Computed values

[DFT-PBEsol] KTl2InF4 (#6): calculated band gap = 2.08 eV
[optB86b-vdW] FeCo3Pt2 (P2/m): average DOS within approximately ±0.2 eV of the Fermi level = 1.123 states/eV per atom, spin polarisation near the Fermi level = -55.28 %, highest spin moment of any atom = 2.698 μB
[DFT-PBEsol] SnGeTiO6 (#149): elastic stiffness constant C13 = 142.0 GPa, elastic stiffness constant C33 = 280.5 GPa, elastic stiffness constant C44 = 113.9 GPa, Poisson's ratio (Hill) = 0.284, polycrystalline P-wave velocity = 7.690 km/s, polycrystalline shear wave velocity = 4.221 km/s
[DFT-HSE06] YRh (#194): average DOS within approximately ±0.2 eV of the Fermi level = 0.392 states/eV per atom, Fermi velocity averaged over the Fermi surface = 4.455 10⁵ m/s